NbReSe4 (Pm, #6); r2SCAN meta-GGA (remark: doubtful: it includes the strain energy of another functional's geometry); ΔHf: -0.8 eV atom⁻¹